Simulation summary

According to r2SCAN+rVV10, tetragonal Ba2Mg2TiN4 (space group P42/mcm) has a volume of 16.8 Å³ per atom.

At the r²SCAN level, orthorhombic perovskite GdGaO3 shows a shear modulus of 91 GPa and a Young's modulus of 235 GPa.

According to r²SCAN, orthorhombic AgAu (space group Pmma) has a density of 14.53 g/cm³, an energy above competing phases of 7 meV/atom, a cohesive energy of 3.22 eV/atom and a states at Fermi level of 0.25 per eV per atom.

According to r²SCAN, rhombohedral GdThN2 (space group R-3m) has a largest atomic moment of 6.96 μB, a magnetisation of 0.00 T, a size of the spin polarisation at Fermi level of 0.0 % and a lead of parallel spins over the best other order of -5 meV per magnetic atom.

According to G0W0@r2SCAN (with r2SCAN's spin-orbit coupling added), orthorhombic TlCaCl3 (space group Cmcm) has a calculated least direct gap by G0W0 with spin-orbit coupling of 6.47 eV and a calculated excess of the least direct gap over the band gap by G0W0 with spin-orbit coupling of 0.27 eV.

At the r²SCAN level, orthorhombic LiBaNpN3 (space group Cmcm) shows a net moment of 0.00 μB per atom.

At the r2SCAN+U level, triclinic AgHgMo2F16 (space group P-1) shows an energy of formation of -2.19 eV per atom.

According to PBE0, chrysoberyl (BeAl2O4) has a net moment of 0.00 μB per atom.

At the HSE level, hexagonal KHgSb (space group P63/mmc) shows a density of 5.66 g/cm³ and an energy above competing phases of -98 meV/atom.

According to r2SCAN+rVV10, CrTeI (space group I41md) has a largest atomic moment of 3.21 μB and a magnetisation of 0.40 T.

According to r²SCAN, orthorhombic Hf2ZnC (space group Cmcm) has a net moment of 0.00 μB per atom.

According to HSE, Li3OF (space group R3c) has a calculated band gap of 6.70 eV.

At the r2SCAN+rVV10 level, rhombohedral Na2TcI6 (space group R-3) shows a density of 4.67 g/cm³, an energy above competing phases of 28 meV/atom and a cohesive energy of 2.70 eV/atom.

According to r²SCAN, Ag2Ta4O11 (space group R32) has a net moment of 0.00 μB per atom.

According to r²SCAN, trigonal LiYAu2As2 (space group P-3m1) (spin-paired calculation) has a volume of 19.8 Å³ per atom.

According to r²SCAN, tetragonal SrSbI (space group P4/nmm) has a volume of 34.5 Å³ per atom.